r²SCAN + SOC predicts that Ba4ClFN2 in R-3m, #166 has a valence spin splitting of 0.00 meV, a valence spin splitting coefficient α of 0.00 eV Å, a conduction spin splitting of 0.00 meV and a conduction spin splitting coefficient α of 0.00 eV Å.